DFT results

When a C atom (in C4H12NO3Si; bonded to 3 H and N; one of 2 alike) of the adsorbed product of the step O-SiMe2(NMe2)* + O3 → O-SiMe(NMe2)(CH2-OOOH)* (earlier: SiMe2(NMe2)2 binds at O-H and loses NMe2 as HNMe2) on (101) face of alpha-cristobalite SiO2 carrying 4.9 hydroxyls per square nanometre as single silanols (surface coverage 0.61 nm⁻²) is calculated with r²SCAN+rVV10 (remark: the product may have lower forms), the minimum C–H bond length is 1.09 Å, the longest C-H bond distance is 1.10 Å, the length of the C–N bond is 1.47 Å and the height h above the top non-H atom of the adsorbate-free slab is 1.6 Å.

When K substituting for W in amorphous W2N (mean of the per-site values) is calculated with RPBE on r²SCAN geometries (remark: not checked against measurements; a learned potential made the glass; the glass settled further at some sites), the substitution energy with bulk K and bulk W as reference states is 5.32 eV.